r2SCAN+D3(BJ) run on TiPt₂Se₃Te₃ [P3m1], I_Te defect (site 1 of 3), 1 out of 12 finished: DOS near EF (about ±0.4 eV) = 0.388 states/eV per atom, spin polarisation in the vicinity of the Fermi level = 32.01 %, net magnetic moment of the simulation cell (spin only) = 1.499 μ_B
GGA-PBEsol run on Lu₄B₃C₄ [P2/m], Se_C defect (site 2 of 2), 1 out of 16 finished: DOS near EF (about ±0.4 eV) = 0.213 states/eV per atom
MACE-MPA-0 (machine-learned potential) run on Cu₂GeSe₂Te(100) surface [Imm2], d_slab = 4.0 Å finished: E_surf = 0.2 J/m^2
DFT-LDA run on A-type lanthana, Br_O defect (4-fold site), 1 out of 27 (remark: doubtful) finished: net magnetic moment of the simulation cell (spin only) = 0.002 μ_B, maximum atom-resolved spin moment = 0.000 μ_B
vdW-DF-cx run on intermetallic CaAg₄Zn₂(101) surface [I4/mmm], d_slab = 12.5 Å finished: workfunction = 3.9 eV
GGA-PBEsol run on intermetallic PtPd₄(110) surface [I4/m], d_slab = 4.3 Å finished: calculated band gap Eg = 0.0 eV
r²SCAN run on yttrium bismuth selenide (Y₆BiSe₅) [C2/m], S_Se defect (site 2 of 3), 1 out of 15 finished: lattice parameter along the a axis = 7.163 angstrom, unit-cell parameter b = 12.43 angstrom, lattice constant c = 7.169 angstrom, average distance from the dopant site to its 6 nearest neighbors = 2.755 angstrom, change in cell volume per atom = -0.513 %
r²SCAN run on Ca2PtPd [Fm-3m], Ni substituting for Pd, 1 in 8 finished: DOS near EF (about ±0.4 eV) = 0.290 states/eV per atom
r²SCAN run on intermetallic Ba₂Sr₃Pd(100) surface [Immm], d_slab = 11.0 Å finished: DOS near EF (about ±0.2 eV) = 1.089 states/eV per atom
HSE run on intermetallic Ti₂IrRh(001) surface [Cmcm], d_slab = 6.4 Å finished: calculated band gap Eg = 0.0 eV
r2SCAN+rVV10 run on iron silicide (Fe₁₅Si) [Pm3̄m], neutral V_Fe defect (site 2 of 4), supercell size: 32 atoms, chemical potential limit: Fe-rich (remark: doubtful: it includes the strain energy of another functional's geometry) finished: E_form = 2.0 eV
GGA-PBEsol run on intermetallic CoNi₄(101̄1) surface [R3̄m], d_slab = 4.2 Å finished: magnetic moment per atom = 0.9 μB/atom
r2SCAN+rVV10 run on intermetallic MgSc₅CuNi₅ [Cm] finished: calculated band gap Eg = 0.0 eV
r²SCAN run on intermetallic IrRhCoCu(112̄0) surface [P3m1], d_slab = 7.9 Å (remark: doubtful) finished: workfunction = 4.4 eV
HSE run on intermetallic HfZrAg [I4mm] finished: DOS near EF (about ±0.2 eV) = 0.343 states/eV per atom, mean Fermi velocity ⟨vF⟩ = 5.313 10⁵ m/s
r2SCAN+SOC run on intermetallic BaSr₂In₃(101) surface [P4/mmm], d_slab = 7.7 Å finished: E_surf = 0.7 J/m^2
r²SCAN run on intermetallic Co₈Pd [I4/mmm], neutral V_Co defect (next to 11 Co and 1 Pd), supercell size: 27 atoms, chemical potential limit: Pd-rich finished: E_form = 1.7 eV
HSE run on Ga₃AlAs₂Sb₂ [C2], Sn_Ga defect (site 2 of 2), 1 out of 12 (remark: doubtful: it includes the strain energy of another functional's geometry) finished: substitutional energy = 1.5 eV
DFT-LDA run on rubidium potassium bismuth oxide (RbKBi₂O₄) [C2] finished: directionally averaged hole effective mass (harmonic mean) = 1.560 mₑ
DFT-LDA run on intermetallic Cu₂Pd₄AuSn [Amm2] (remark: doubtful: it includes the strain energy of another functional's geometry) finished: ΔH_mix relative to Cu₆AuSn (P6̄m2) and Pd₆AuSn (P6̄m2) = -78.88 meV atom⁻¹
HSEsol run on intermetallic TiV₅ [C2/m] finished: DOS near EF (about ±0.2 eV) = 1.210 states/eV per atom
HSE run on zinc bismuth fluoride (ZnBi₂F₁₂), free-standing 2D crystal finished: VBM depth below vacuum = 12.2 eV
GGA-PBEsol run on PdRhRu12 [P2/m] finished: volume = 13 Å3/atom
HSE run on XA-type Fe₂CoSi(110) surface, d_slab = 3.9 Å finished: calculated band gap Eg = 0.0 eV